First-principles data

BaH$_2$SiP$_4$O$_{14}$ in P-1, germanium atom occupying a phosphorus lattice site (site 2 of 2), 1 in 8 by MVS -> calculated max. energy gap near E$_F$ 5.821 eV, calculated highest occupied to lowest unoccupied eigenvalue gap 0.645 eV
Mn3Cr3Fe5Si5 in R3m by PBEsol+DMFT -> highest long-lived on-site d-electron moment in the paramagnetic (PM) phase 2.278 μ_B, instantaneous d-shell moment (maximum over sites) 2.742 μ_B
BaScAuSe3 in P21/m, (010) surface, 4.1 Å film by HISS -> conduction band minimum below the vacuum level 3.19 eV
Nb2In in I4/mmm, neutral In vacancy, 27-atom cell by SG4 -> electronic DOS in a window of about ±0.4 eV centered on the Fermi energy 0.896 states/eV per atom
InGa2BAs4 in R3m, (11-20) surface, 5.9 Å film by DFT (PBEsol) -> ionization potential (IP) 4.64 eV
Ga$_2$In$_5$P$_6$As in R3m by r2SCAN meta-GGA -> cell parameter a 4.104 Å, unit cell dimension c 70.67 Å
SrFeO6I in P312, Te substituting for I, 1 in 6 by HSE06 hybrid DFT (remark: not the ground state) -> calculated max. energy gap near E$_F$ 1.266 eV, calculated highest occupied to lowest unoccupied eigenvalue gap 0.000 eV, total magnetization of the cell 17 μ_B, largest single-site spin moment (m$_{max}$) 2.840 μ_B
intermetallic MgSc$_3$Pd$_2$, film, in (110) orientation,, about 12 Å thick, with Zn for the outermost Mg by GAM -> calculated band gap 0.00 eV
NaLiSiH6 in P312, neutral Na-on-Li antisite, 72-atom cell by GW (G0W0@r²SCAN) -> calculated max. energy gap near E$_F$ 4.755 eV, calculated highest occupied to lowest unoccupied eigenvalue gap 4.755 eV
intermetallic Ca$_6$ZnAl in I4/mmm, (100) surface plane, 10.5 Å film by WC -> WF 1.94 eV
LuH2Br, neutral H vacancy (10-fold site) in a sheet, 32-atom cell by HSE06 hybrid DFT -> WF 3.90 eV
CaPtAl3 in Fmm2 by PET-OMAD-S (machine-learned potential) -> B$_0$ 78 GPa